Simulation summary

[r2SCAN] orthorhombic Cs5KAsI3 (Pmc2_1), non-spin-polarized: cell volume per atom = 56.7 Å3/atom
[r2SCAN] tetragonal SrZn2MoN4 (P4_12_12): magnetic moment = 0.00 μB/atom
[r2SCAN+U] monoclinic NaTlRhMo2O3(PO4)3 (P2_1/m): formation energy from the elements = -2.08 eV atom⁻¹
[r2SCAN] monoclinic BaGa2GeTe5 (Pc): formation energy from the elements = -0.71 eV atom⁻¹